First-principles data

Crystal & Case & Functional & Remark & Ca 2p core-level binding energy shift from the defect-free crystal [eV] & Initial-state contribution to the Ca 2p core-level shift relative to the perfect crystal [eV] & Screening contribution to the Ca 2p binding-energy shift with respect to the pristine crystal [eV] \\
\hline
alpha-calcium fluoride & oxygen–vacancy defect pair (O(F)–V(F)), charge 0, atom: Ca with 1 O at 2.21 Å and 6 F at 2.31 to 2.42 Å, 2.2 Å from the defect & r²SCAN ΔSCF & such values missed their lab check, which had only other elements & -1.08 & -0.71 & -0.37 \\